Formula	System	Functional	Remark	Outward normal displacement Δz of ZnCl at 10.25 fs [Å]	Outward normal displacement Δz of ZnCl at 21.63 fs [Å]	Outward normal displacement Δz of ZnCl at 33.74 fs [Å]	Outward normal displacement Δz of ZnCl at 46.46 fs [Å]	Outward normal displacement Δz of ZnCl at 59.17 fs [Å]	Outward normal displacement Δz of ZnCl at 71.74 fs [Å]
rearranged form of amorphous InGaZnO4 with OH, then modified (OH replaced by Cl: 6.9 per nm²)	recoil ejection of ZnCl from the surface, kick along the outward normal to the group ZnCl as a whole with ligands that it shared with its neighbours, which has 3 Zn-O, 1 Zn-Cl and 2 Cl-Zn bonds to the surface and whose Zn lies 1.70 Å below the highest atom, 1.16 nm² cell at 0 K, one trajectory after a recoil of 13.2 eV	r2SCAN molecular dynamics	a learned potential made the glass	0.510	1.04	1.56	2.08	2.57	3.02